With PBEsol, we obtain for NaInSiO4 (space group I-4) (remark: doubtful) a hole mass (harmonic mean over directions) of 6.268 m_e. With rVV10, we obtain for AgHSe (space group Aem2) a hole mass (harmonic mean over directions) of 0.445 m_e, a shear modulus (Hill average) of 5.15 GPa, a Young's modulus (Hill average) of 14.12 GPa and a Poisson's ratio (Hill average) of 0.371. With mBEEF, we obtain for the cesium rubidium indium iodide Cs2RbInI4 (space group P2/m) (remark: doubtful) a hole mass (harmonic mean over directions) of 1.812 m_e. With LDA, we obtain for ordered SrTe0.25S0.75 (space group Pm-3m) a hole mass (harmonic mean over directions) of 0.416 m_e. Calculations on SrCd2O3 (space group Immm) with r2SCAN+D4 yield a hole mass (harmonic mean over directions) of 1.087 m_e. Calculations on SrZrP2O8 (space group P-3m1) with SCAN yield a hole mass (harmonic mean over directions) of 2.223 m_e. With LDA, we obtain for LiNbO3-type MgTiO3 (space group R3c) a hole mass (harmonic mean over directions) of 1.838 m_e. Calculations on HfV2MoO6 (space group R3) with r2SCAN (remark: doubtful: the gap is so narrow that the bands may be inverted) yield a hole mass (harmonic mean over directions) of 4.497 m_e.